Calculated properties

Crystal & Case & Method & Remark & Result \\
\hline
wurtzite GaN with Sc on 50% of the cation sites & (0001) film at -2% biaxial strain, one quasi-random Ga24Sc24N48 cell, lowest unconstrained path found for polarization reversal in 48 formula units & HSE06 on r2SCAN+rVV10 geometries & - & computed electronic band gap (at the transition state) 3.63 eV \\
M-phase (P21/c) Hf$_{0.5}$Zr$_{0.5}$O$_{2}$ (110) film with 5 layers of metal ions and vacuum on both sides & Hf and Zr ordered on alternating planes, unpassivated & one-shot HSE06 on r2SCAN+rVV10 orbitals and geometries & not checked against measurements & surface energy σ (mean of both faces) 1.65 J m⁻²; energy with respect to the bulk monoclinic (P21/c) phase 786.5 meV per cation; energy of the parent bulk crystal relative to the bulk monoclinic (P21/c) phase 0.1 meV per cation \\